Task: estimate the HSE result for a neutral N-site vacancy (site 3 of 3) in In4N3P (space group P3m1) (32-atom cell, from the pure elements) (remark: doubtful: it includes the strain energy of another functional's geometry).
Answer: formation energy 1.7 eV